Simulation summary

Ga5P2AsSb2 (space group I-4m2), at the lattice parameters of In5P2AsSb2 | PBEsol (remark: without LO-TO splitting) | maximum zone-center phonon frequency (no LO-TO splitting) 267 cm-1